reaction Al(C2H5)3* → Al(C2H5)2* + C2H5* on Al-terminated RuAl(100) precovered with 4.7 C2H5 per nm², 1.07 nm² cell
functional: r2SCAN+rVV10//rev-vdW-DF2
remark: the same calculation in rev-vdW-DF2 missed its lab check on clean surfaces' barriers; the barrier may be too high, as the path starts above the reactants' lowest state; the layer rearranges into a higher form than its reference, and a lower one may exist
activation barrier from the adsorbed reactant: 1.61 eV
energy of the transition state relative to the gas-phase reactant: 0.87 eV

decomposition of surface-bound CH3C(CH3)NH to surface-bound CH3C(CH3)N and hydrogen adatom on Mo(111)
functional: RPBE//rev-vdW-DF2
activation barrier from the adsorbed reactant: 0.99 eV
energy of the transition state relative to the gas-phase reactant: 0.15 eV

reaction cyclo[CH2CH2CH2CH2CH2CH]* → cyclo[CH2CH2CH2CH2CHCH]* + H* on Si-terminated hexagonal MoSi2(10-11)
functional: r2SCAN+rVV10//rev-vdW-DF2
remark: the same calculation in rev-vdW-DF2 missed its lab check
activation barrier from the adsorbed reactant: 1.48 eV

CO2(a) → CO(a) + O(a) on the Si-terminated (10-12) face of TaSi2
functional: RPBE//rev-vdW-DF2
remark: the surface itself rearranges; the reactant is unbound in this method, so this means little
activation barrier from the adsorbed reactant: 0.26 eV

SiF2I(ads) → SiF2(ads) + I(ads) on Si-terminated IrSi(011) (axes b < a < c)
functional: rev-vdW-DF2
remark: this method missed its lab check
activation barrier from the adsorbed reactant: 0.04 eV

the reaction Al(CH3CH(CH2)CH3)(Me-amd)* → Al(CH3CH(CH2)CH3)* + Me-amd* on Al/Co-terminated CoAl(110), Me-amd: N,N'-dimethylacetamidinate
functional: RPBE//rev-vdW-DF2
activation barrier from the adsorbed reactant: 0.35 eV

the reaction CH2C(C)CH* → CH2CC* + CH* on Ru(10-11)
functional: r2SCAN+rVV10//rev-vdW-DF2
remark: the same calculation in rev-vdW-DF2 missed its lab check
activation barrier from the adsorbed reactant: 0.67 eV

CH2NH* → CH2* + NH* on the Si-terminated C49-TiSi2(021) surface (a < c < b)
functional: r2SCAN+rVV10//rev-vdW-DF2
remark: the same calculation in rev-vdW-DF2 missed its lab check; the surface itself rearranges
activation barrier from the adsorbed reactant: 0.86 eV

surface dissociation step TiCl3* + * → TiCl2* + Cl* on N/Ti-terminated TiN(100)
functional: rev-vdW-DF2
remark: this method missed its lab check
activation barrier from the adsorbed reactant: 0.90 eV

reaction AlH(Me-amd)* → Al(Me-amd)* + H* on Al/Rh-terminated RhAl(110), Me-amd: N,N'-dimethylacetamidinate
functional: optB88-vdW//rev-vdW-DF2
remark: the same calculation in rev-vdW-DF2 missed its lab check
activation barrier from the adsorbed reactant: 0.07 eV

surface dissociation step CH2CCH2* + * → CH2CCH* + H* on Al/Ir-terminated IrAl(110)
functional: rev-vdW-DF2
remark: this method missed its lab check
activation barrier from the adsorbed reactant: 0.58 eV
energy of the transition state relative to the gas-phase reactant: -1.22 eV

reaction Ni(CH3C(CH2)CH3)Cl* → NiCl* + CH3C(CH2)CH3* on Al/Ni-terminated NiAl(110)
functional: RPBE//rev-vdW-DF2
remark: only an estimate, as no saddle converged
activation barrier from the adsorbed reactant: 1.55 eV

Rh(111): cyclo[CCCH2CHCHCCHCH]* → cyclo[CCCHCHCCHCHCH]* + H*
functional: rev-vdW-DF2
remark: this method missed its lab check
activation barrier from the adsorbed reactant: 0.69 eV

decomposition of surface-bound CH4 to surface-bound CH3 and hydrogen adatom on W(110)
functional: optB88-vdW//rev-vdW-DF2
remark: the same calculation in rev-vdW-DF2 missed its lab check
activation barrier from the adsorbed reactant: 0.78 eV
energy of the transition state relative to the gas-phase reactant: 0.63 eV

scission of chemisorbed SiO into O and Si adatoms on Si-terminated Mo3Si(110)
functional: RPBE//rev-vdW-DF2
activation barrier from the adsorbed reactant: 0.93 eV
energy of the transition state relative to the gas-phase reactant: -1.23 eV

decomposition of C2H4* to CH2CH* and H* on the Sc/Si-terminated (010) surface of ScSi indexed with c < a < b
functional: RPBE//rev-vdW-DF2
activation barrier from the adsorbed reactant: 0.97 eV
energy of the transition state relative to the gas-phase reactant: 0.62 eV